Simulation summary

* interface of ZnS₁₋ₓSeₓ (x = 0.75) with Zn₀.₈₇₅Cd₀.₁₂₅S₀.₀₆₂₅Se₀.₉₃₇₅, coherently strained to (110)-oriented GaAs: HSE06 + spin-orbit coupling Ec(Zn₀.₈₇₅Cd₀.₁₂₅S₀.₀₆₂₅Se₀.₉₃₇₅) - Ec(ZnS₀.₂₅Se₀.₇₅) -0.068 eV, Ev(ZnS₀.₂₅Se₀.₇₅) - Ev(Zn₀.₈₇₅Cd₀.₁₂₅S₀.₀₆₂₅Se₀.₉₃₇₅) -0.123 eV, computed energy gap of ZnS₀.₂₅Se₀.₇₅ 2.367 eV, computed energy gap of Zn₀.₈₇₅Cd₀.₁₂₅S₀.₀₆₂₅Se₀.₉₃₇₅ 2.176 eV
* interface of InₓAl₁₋ₓSb (x = 0.8125) with InAs₀.₁₂₅P₀.₁₂₅Sb₀.₇₅, coherently strained to (001)-oriented In₀.₈₁₂₅Al₀.₁₈₇₅Sb: HSE06 + spin-orbit coupling (remark: a layer has next to no gap) Ec(InAs₀.₁₂₅P₀.₁₂₅Sb₀.₇₅) - Ec(In₀.₈₁₂₅Al₀.₁₈₇₅Sb) -0.463 eV, Ev(In₀.₈₁₂₅Al₀.₁₈₇₅Sb) - Ev(InAs₀.₁₂₅P₀.₁₂₅Sb₀.₇₅) -0.015 eV, computed energy gap of In₀.₈₁₂₅Al₀.₁₈₇₅Sb 0.423 eV, computed energy gap of InAs₀.₁₂₅P₀.₁₂₅Sb₀.₇₅ -0.055 eV